Task: estimate the r²SCAN result for Sn_Cd at the Te core of the 30° Shockley partial dislocation in CdTe [F-43m, no. 216] (Burgers vector 1/6⟨112⟩, line along ⟨110⟩, glide plane (111), lowest core structure found, one defect per 18.5 Å of line) (remark: not checked against measurements; includes the potential of a charged line, which depends on the cell).
Answer: charge transition level ε(+2/+1) at the dislocation core, relative to the bulk VBM 0.75 eV and charge transition level ε(+1/0) at the dislocation core, relative to the bulk VBM 0.90 eV

Task: estimate the r²SCAN result for the V_As defect at the pure-edge Lomer dislocation with As core in GaAs [F-43m, no. 216] (Burgers vector 1/2⟨110⟩, line along ⟨110⟩, glide plane (001), core structure: 5/7 ring, one defect per 16.0 Å of line) (remark: not checked against measurements; the crystal between the cell's cores is strongly sheared).
Answer: charge transition level ε(+1/-1) in the bulk, relative to the VBM 0.57 eV and charge transition level ε(-1/-3) in the bulk, relative to the VBM 0.81 eV

Task: estimate the r²SCAN result for O_As at the Al core of the 30° Shockley partial dislocation in AlAs [F-43m, no. 216] (Burgers vector 1/6⟨112⟩, line along ⟨110⟩, glide plane (111), core structure: glide set, with its core atoms paired along the line, one defect per 16.1 Å of line) (remark: not checked against measurements).
Answer: charge transition level ε(+1/0) in the bulk, relative to the VBM 1.14 eV and charge transition level ε(0/-1) in the bulk, relative to the VBM 1.29 eV

Q: What does r²SCAN give for F_i at the 90° C-core Shockley partial in the basal plane of SiC [P6<sub>3</sub>mc, no. 186] (4H polytype, Burgers vector 1/3⟨1-100⟩, line along ⟨11-20⟩, glide plane (0001), core structure: glide set, with the double-period reconstruction, one defect per 12.3 Å of line) (remark: not checked against measurements)?
A: The charge transition level ε(+1/0) at the dislocation core, relative to the bulk VBM is 0.65 eV, the charge transition level ε(0/-1) at the dislocation core, relative to the bulk VBM is 1.56 eV and the charge transition level ε(+1/-1) in the bulk, relative to the VBM is 0.52 eV.

Q: What does HSE06 on r²SCAN geometries give for Ag_Si at the 90° Shockley partial in Si [Fd-3m, no. 227] (Burgers vector 1/6⟨112⟩, line along ⟨110⟩, glide plane (111), core structure: glide set, with the double-period reconstruction, one defect per 15.4 Å of line) (remark: not checked against measurements)?
A: The charge transition level ε(-1/-2) in the bulk, relative to the VBM is 1.13 eV.

Task: estimate the r²SCAN result for Ni-on-Ga substitution at the P-core perfect 60° dislocation of GaP [F-43m, no. 216] (Burgers vector 1/2⟨110⟩, line along ⟨110⟩, glide plane (111), core structure: glide set, with a 5/7 ring and a single period, one defect per 15.4 Å of line) (remark: not checked against measurements).
Answer: charge transition level ε(0/-1) in the bulk, relative to the VBM 0.47 eV and charge transition level ε(-1/-2) in the bulk, relative to the VBM 1.31 eV

Q: What does r²SCAN give for substitutional Zn on the Ge site at a perfect screw dislocation in Ge [Fd-3m, no. 227] (Burgers vector 1/2⟨110⟩, line along ⟨110⟩, core structure: glide set, reconstructed with a double period, one defect per 16.1 Å of line) (remark: not checked against measurements)?
A: The charge transition level ε(0/-1) at the dislocation core, relative to the bulk VBM is 0.10 eV.

Task: estimate the r²SCAN result for Cd on Ga's site at the threading screw (c-type) dislocation in GaN [P63mc] (Burgers vector [0001], line along [0001], lowest core structure found, one defect per 10.4 Å of line) (remark: not checked against measurements).
Answer: charge transition level ε(0/-1) at the dislocation core, relative to the bulk VBM 1.24 eV and charge transition level ε(0/-1) in the bulk, relative to the VBM 0.22 eV

Q: What does r²SCAN give for Cu_Zn at the Se core of the 30° Shockley partial dislocation in ZnSe [F-43m, no. 216] (Burgers vector 1/6⟨112⟩, line along ⟨110⟩, glide plane (111), lowest core structure found, one defect per 16.0 Å of line) (remark: not checked against measurements)?
A: The charge transition level ε(0/-1) in the bulk, relative to the VBM is 0.48 eV.

Task: estimate the r²SCAN result for Li interstitial at the 30° Shockley partial dislocation in C [Fd-3m, no. 227] (Burgers vector 1/6⟨112⟩, line along ⟨110⟩, glide plane (111), core structure: glide set, with its core atoms paired along the line, one defect per 10.1 Å of line) (remark: not checked against measurements).
Answer: charge transition level ε(+1/0) at the dislocation core, relative to the bulk VBM 2.89 eV and charge transition level ε(0/-1) at the dislocation core, relative to the bulk VBM 3.22 eV

Task: estimate the HSE06 on r²SCAN geometries result for Si_Ga at the Sb core of the 30° Shockley partial dislocation in GaSb [F-43m, no. 216] (Burgers vector 1/6⟨112⟩, line along ⟨110⟩, glide plane (111), core structure: glide set, with its core atoms paired along the line, one defect per 17.3 Å of line) (remark: not checked against measurements; includes the potential of a charged line, which depends on the cell; an electronic state is unsure).
Answer: charge transition level ε(+1/-1) at the dislocation core, relative to the bulk VBM 0.48 eV

Task: estimate the r²SCAN result for S-on-P substitution at the In-core perfect 60° dislocation of InP [F-43m, no. 216] (Burgers vector 1/2⟨110⟩, line along ⟨110⟩, glide plane (111), core structure: glide set, with a 5/7 ring and a single period, one defect per 16.7 Å of line) (remark: not checked against measurements; includes the potential of a charged line, which depends on the cell).
Answer: charge transition level ε(+1/0) at the dislocation core, relative to the bulk VBM 0.81 eV